Simulation summary

Formula & System & Method & Remark & ICOHP(H-N), mean for added H bonded to 1 N [eV] & ICOBI bond index of the H–N bonds, averaged over added H with N coordination number 1 \\
\hline
pristine GaN(10$\bar{1}$0) after adsorption of 3.0 HF/nm² & A = 0.99 nm² per surface cell & r2SCAN+rVV10 & from a provisional projection & -8.70 & 0.85 \\
aminated m-HfO$_2$(001) surface with 3.8 bridging NH$_2$ and 3.8 bridging OH groups per nm², following uptake of 1.9 HCl molecules per nm² & A = 1.05 nm² per surface cell & r2SCAN+rVV10 & a rebuilt layer, which a real surface needn't reach; from a provisional projection; the starting surface has a lower form & -8.72 & 0.86 \\
pristine AlN(10$\bar{1}$0) after adsorption of 2.2 HF/nm² & A = 0.93 nm² per surface cell & r2SCAN+rVV10 & from a provisional projection & -8.62 & 0.84 \\
rearranged configuration of a-Si$_3$N$_4$ with surface NH$_2$ and NH after HCl adsorption at 0.9 molecules/nm² & A = 1.16 nm² per surface cell & r2SCAN+rVV10 & a rebuilt layer, which a real surface needn't reach; from a provisional projection; one patch of a glass that a learned potential made & -8.84 & 0.88 \\